compound, space group, case, theory, remark, result
bare TiC(100), -, "ordered monolayer of the phosphonic acid C6H7O3P (R-PO(OH)2 → RPO3H* + ½ H2, R = phenyl), 3.57 molecules per nm², 1 per cell", r2SCAN+rVV10 on rev-vdW-DF2 geometries, not checked against measurements, "reaction energy per molecule (from the uncoated surface and the gas, negative if favourable) -2.25 eV; work function of the uncoated surface 4.57 eV"
thermal MoCp2Cl2/HCHO ALD of Mo on Mo(110), -, "doses: 10 Pa for 2 s then 100 Pa for 10 s, with 5 s purges", a mean-field microkinetic model on RPBE//rev-vdW-DF2 (worse than guessing on published processes), "this model missed its lab check; the precursor already loosens a ligand as it lands; the model has no sink for the precursor's carbon, so any that stays limits growth; saturation is unsure, as dense layers rebuild the surface; no growth of Mo, with solid C favoured; that may be false, as this functional puts deposition too far uphill", net Mo growth per cycle (100 °C) 0.00 atoms/nm²; net Mo growth per cycle (200 °C) 0.00 atoms/nm²; net Mo growth per cycle (300 °C) 0.00 atoms/nm²; net Mo growth per cycle (400 °C) 0.00 atoms/nm²
wurtzite AlN, P63mc, "S on N's site next to a vacancy of Al, charge +1, spin 3/2, about Cs symmetry, nucleus: N with 3 Al at 1.88 to 1.90 Å, with the most spin, mean of 3 alike", HSE06, the ground state is unsure, principal ¹⁴N hyperfine value (smallest in size) -2.58 MHz; principal ¹⁴N hyperfine value (middle in size) -2.62 MHz; principal ¹⁴N hyperfine value (largest in size) 34.5 MHz; core-polarization part of the isotropic ¹⁴N hyperfine coupling -12.4 MHz
Si(111) surface with each outermost Si atom capped by one Cl atom, -, "C atom (in C4H10AlO; bonded to 3 H and C; one of 2 alike) of reacted AlMe2(OiPr) (split into C4H10AlClO (with Cl from the slab, with no bond to the surface) and CH3 (on Si)), areal coverage of 0.87 per square nanometer", r2SCAN ΔSCF on r2SCAN+rVV10 geometries, not checked against measurements; other products may be lower, core-level C 1s binding-energy shift (relative to C bonded to 3 H and C in gaseous AlMe2(OiPr)) -0.73 eV; initial-state part of the C 1s shift (relative to C bonded to 3 H and C in gaseous AlMe2(OiPr)) 0.26 eV; final-state (screening) part of the C 1s shift (relative to C bonded to 3 H and C in gaseous AlMe2(OiPr)) -0.99 eV
"Si3H8* → SiH3SiH2SiH2* + H* on NbSi2(10-12), Si-terminated, 7.8 CH3O nm⁻² precoverage", -, slab area 1.53 × 10⁻¹⁴ cm² per cell, optB88-vdW//rev-vdW-DF2, "the same calculation in rev-vdW-DF2 missed its lab check on clean surfaces' barriers; the barrier may be too high, as the path starts above the reactants' lowest state; the surface itself rearranges; the layer rearranges into a higher form than its reference, and a lower one may exist; it binds differently on the clean surface", "energy of the transition state less that on the clean surface, both relative to the gas 2.46 eV"
reaction Cu(dmap)2* → Cu(dmap)* + dmap* on Al-terminated θ-CuAl2(001) precovered with 5.5 C2H5 per nm², -, "1.83 nm² cell, dmap: 1-dimethylamino-2-propoxide", r2SCAN+rVV10//rev-vdW-DF2, "the same calculation in rev-vdW-DF2 missed its lab check on clean surfaces' barriers; the surface itself rearranges; the layer rearranges into a higher form than its reference, and a lower one may exist; an adsorbed state may be short-lived; it may split as it lands", activation barrier from the adsorbed reactant 0.83 eV
α-cristobalite SiO2(101) with a single-silanol density of 4.9 nm⁻², -, "band of the symmetric C-H stretch of CH3 bonded to Mo (one mode per cell) at the reacting site after the step O-MoCl4* + AlMe3 → O-MoMeCl3* + AlMe2Cl (earlier: MoCl5 binds at O-H and loses Cl as HCl), computational cell 1.6 nm² in area", PBEsol, such values missed their lab check in r2SCAN+rVV10; the product may have lower forms, harmonic wavenumber 2922 cm-1
the reactant complex of the gas-phase ligand exchange ScH2Cl + BH3 → ScH3 + BH2Cl, -, singlet, ωB97X-D3(BJ), -, Sc-Cl distance (bond that the reaction breaks) 2.28 Å; Sc-Cl Mayer bond order (bond that the reaction breaks) 1.07; B-H distance (bond that the reaction breaks) 1.26 Å; B-H Mayer bond order (bond that the reaction breaks) 0.68; Sc-H distance (bond that the reaction forms) 2.06 Å; Sc-H Mayer bond order (bond that the reaction forms) 0.29
β-Ga2O3, C2/m, "Si on Ga's site next to Zn on Ga's site, charge 0, at a 4-fold site of Ga, C1 symmetry, local vibrational mode: the 3rd highest of 4, mainly a stretch of O-Si", HSE06 at r2SCAN's lattice, "its lab check passed, but had no case like this; may lie within the host's longitudinal optical band", harmonic wavenumber 865 cm-1
cyclo[CCCH2CH2CCH(O)CH2CH2](ads) on Ir(100), -, -, RPBE//rev-vdW-DF2, the same calculation in rev-vdW-DF2 missed its lab check, "formation energy (against H2O(g), CH4(g) and H2(g)) 9.58 eV"
the reaction C2H2* → 2 CH* on Ru/Si-terminated CsCl-type RuSi(110) precovered with 14.4 Si per nm², -, 0.97 nm² cell, harmonic transition-state theory on rev-vdW-DF2, "this method missed its lab check on clean surfaces' barriers; the barrier may be too high, as the path starts above the reactants' lowest state; the surface itself rearranges", log10 of the reaction probability per collision from the gas (300 °C) -0.1
unsupported 6-cation-layer HfO2 (100) slab cleaved from the antipolar Pbca phase, -, "H2O adsorbed on both surfaces at 3 per 26 Å² each, indexed to lattice parameters 10.0, 5.2 and 5.0 Å", LDA on r2SCAN+rVV10 geometries, the same calculation in r2SCAN+rVV10 missed its lab check; the bare film is only metastable, "energy change from the bare film (per H2O taken up, negative if favorable) -1.749 eV"